First-principles data

crystal & system & method & remark & non-dissociative adsorption energy (negative if bound) [eV] \\
\hline
methylated amorphous SiO$_{2}$ with 2.8 × 10¹⁴ Si-CH$_{3}$/cm² and 1.4 × 10¹⁴ OH/cm² (SiOCH model) & PCl3 adsorbed, supercell area of 1.45 nm² & r²SCAN+rVV10 & not checked against measurements; one patch of a glass that a learned potential made; the slab may have a lower form & -0.51 \\